Simulation summary

Task: estimate the r2SCAN on HSE06 geometries result for a rhodium-on-zirconium substitution (RhZr) in m-ZrO2 (charge +2, spin 3/2, about C1 symmetry, nucleus: Zr with 7 O at 2.03 to 2.29 Å, 3.8 Å from the atom with the most spin) (remark: not checked against measurements; a lower, rearranged state exists).
Answer: e²qQ/h (⁹¹Zr) -42.8 MHz